DFT results

tetragonal MgZnCdSnSe4 (space group I-4, No. 82) by MACE-MPA-0 (machine-learned potential) (remark: without LO-TO splitting) -> highest phonon wavenumber at q = 0 (without LO–TO splitting) 232 1/cm
wurtzite BP (space group P63mc), +2.25% biaxial strain in the (11-20) plane by hybrid DFT (HSE06) -> out-of-plane strain normal to (11-20) -0.384 %
hexagonal Ag5Pd (space group P-62m, No. 189), using the Ag5In cell parameters by WC -> N(E) within ~0.2 eV of EF 0.301 states/eV per atom
hexagonal PtCu2 (space group P-62m, No. 189) by hybrid DFT (HSE06) -> calculated VBM–CBM gap 0.00 eV
tetragonal Ga4PAs3 (space group I-42m, No. 121) by DFT (PBEsol) -> single-crystal elastic constant C33 115.2 GPa, single-crystal elastic constant C44 57.96 GPa, Poisson's ratio (Voigt–Reuss–Hill average) 0.242, empirically predicted hardness HV 6.874 GPa, longitudinal sound velocity vl (polycrystalline) 5.148 km/s, transverse sound velocity vt of the polycrystalline aggregate 3.003 km/s
rhombohedral ZnRhF6 (space group R-3, No. 148), biaxially strained by +1.6% in the (0001) plane by DFT (PBEsol) -> lowest zone-center optical phonon frequency (negative if imaginary) 119.9 1/cm
cubic strontium hexafluoroplumbate(IV) (space group Fm-3m, No. 225) by WC -> me* 0.94 m0
cubic VCo (space group Pm-3m, No. 221) by rev-vdW-DF2+SOC -> N(E) within ~0.2 eV of EF 1.114 states/eV per atom, largest atomic spin magnetic moment 1.192 μ_B, maximum absolute local orbital moment 0.040 μ_B
tetragonal Ga4AlN5 (space group I-4m2, No. 119) by DFT (r2SCAN) (remark: without LO-TO splitting) -> highest phonon wavenumber at q = 0 (without LO–TO splitting) 783 1/cm
orthorhombic Y2AgAuTe (space group Amm2, No. 38) by r²SCAN-L -> N(E) within ~0.4 eV of EF 0.874 states/eV per atom, mixing energy relative to Y2Ag2Te and Y2Au2Te in the P-6m2 structure -4.376 meV/atom
tetragonal CsLiHgSe2 (space group I-4m2, No. 119) by DD-r²SCANH -> calculated VBM–CBM gap 2.08 eV
cubic V3Cu (space group Pm-3n, No. 223) by DFT (LDA) (remark: doubtful) -> longitudinal sound velocity vl (polycrystalline) 6.663 km/s, transverse sound velocity vt of the polycrystalline aggregate 3.426 km/s, Debye temperature from elastic constants 495.9 K